Computed values

## tetragonal ordered Mg0.5Zn0.5SiAs2 [I-4, No. 82]
r2SCAN+rVV10 results
electron band mass: 0.36 m0

## rhombohedral InLiH2F2 [R3m, No. 160], at 6 GPa
PBEsol results
electron band mass: 0.47 m0

## α-quartz SiO2 [P3221, No. 154], at 20 GPa
PBE results
electron band mass: 0.46 m0
observed: SiO2 (amorphous): electron mass 0.5 m_e (film, tunnelling effective mass, thermally grown thin oxide, Fowler-Nordheim tunnelling)

## CuPt-ordered InGaP2 [R3m], +1.5% biaxial strain in the (0001) plane
PBE results
electron band mass: 0.06 m0
observed: InGaP2 (partially ordered, R3m): electron mass 0.08 m_e (film, from linear shift of interface free-electron to acceptor line in GaAs/InGaP2 heterostructure, magneto-photoluminescence)